Computed values

When the (10-10) 180° domain wall in wurtzite Al0.833Yb0.167N (IDB*-type inversion domain wall (zigzag), one random occupation of a 216-site cell) is calculated with r²SCAN+rVV10, the average bond length of Al in the domain interior is 1.909 Å, the average bond length of Yb in the domain interior is 2.171 Å, the avg. Al bond length, DW region is 1.902 Å and the avg. Yb bond length, DW region is 2.223 Å. When an F atom (in F5Mo; bonded to Mo, and to Rh of the surface; F-Mo 1.94 Å, F-surface Rh 2.27 Å; one of 2 alike) of the adsorbed product of the step MoF6 → MoF5* + F* on clean Rh(111) surface (adsorption density 1.01 nm⁻²) is calculated with RPBE ΔSCF on r²SCAN+rVV10 geometries (remark: not checked against measurements; the product may have lower forms), the F 1s CLS vs. Mo-bonded F in gas-phase MoF6 (WF of the adsorbate-free surface added) is -4.17 eV. We ran rev-vdW-DF2 on RuF on CsCl-type RuSi(110) terminated by both Ru and Si and found that its q_Bader(ads) is -0.81 e, its Δφ on adsorption at 0.97 nm² per adsorbate is 0.65 eV and its wavenumber of the stiffest harmonic adsorbate mode is 613 cm-1. We ran ωB97X-D3(BJ) on gaseous TaOF⁻ (doublet, anion of: fluorooxotantalum) and found that its energy of zero-point vibrations is 0.103 eV. When a surface Hf atom (bonded to 6 O; 0.9 Å below the adsorbate-free surface's top heavy atom) beside reacted HBr (split into Br (on Hf) and H (on O)) on bare (001) surface of monoclinic HfO2 (adsorption density 0.95 nm⁻²) is calculated with PBEsol ΔSCF on r²SCAN+rVV10 geometries (remark: its lab check passed, but had no case like this; the surface is metastable, as it has a lower form; other products may be lower; less sure for a transition metal in a compound), the Hf 4f7/2 binding energy shift relative to the substrate peak is 0.05 eV. We ran PBEsol (partly with r²SCAN force constants) + T-matrix and Boltzmann transport on an Al interstitial defect in Ge-I (q = +1, defect density 1×10²⁰ cm⁻³, RTA at 300 K, without phonon-carrier scattering) (remark: the same calculation in r2SCAN missed its lab check on dopants that give free carriers; from a small supercell, whose images affect the defect strongly; the host's gap nearly or wholly closes in this functional) and found that its 50% accumulation frequency of the lattice thermal conductivity is 0.98 THz and its phonon mean free path at 50% cumulative thermal conductivity is 920 nm. We ran RPBE on B substituting Si at the Σ3 (112)[1-10] symmetric tilt GB in Fm3̄m fluorite CoSi2 (A = 1.04 nm² per solute) (remark: not checked against measurements) and found that its solute segregation energy to the energetically preferred site from a substitutional site in bulk CoSi2 (negative if bound) is -0.73 eV. We ran r²SCAN+rVV10//rev-vdW-DF2 on the reaction AlH2(iPr-amd)* → AlH(iPr-amd)* + H* on Al-terminated θ-CuAl2(001) (iPr-amd: N,N'-diisopropylacetamidinate) (remark: the same calculation in rev-vdW-DF2 missed its lab check) and found that its forward activation barrier from the adsorbed reactant is 0.83 eV and its apparent activation energy relative to the gas-phase reactant is -1.38 eV.